Computed values

| compound | symmetry | functional | density of states within about 0.2 eV of the Fermi level [states/eV per atom] | mean Fermi velocity [10⁵ m/s] |
|---|---|---|---|---|
| YC | Cmcm | GGA-PBEsol | 0.463 | 4.639 |